DFT results

Ga2InSbTe6 [Cm] / r2SCAN+D3(BJ) / theoretical density: 6.043 g/cm³ / average nearest-neighbour interatomic distance: 2.737 Å / unit cell dimension a: 21.04 Å / b-axis lattice constant: 4.122 Å / cell parameter along the c axis: 7.263 Å / interaxial angle β in the conventional cell: 95.21 deg